First-principles data

Within r2SCAN ΔSCF, an interstitial titanium atom in monoclinic HfO2 (charge +4, atom: Ti with 5 O at 1.83 to 1.97 Å and 2 Hf at 2.62 to 2.83 Å, part of the defect) (remark: such values missed their lab check, which had only other elements) is found to have an initial-state part of the Ti 2p shift (relative to Ti on Hf's site at charge 0) of 0.15 eV.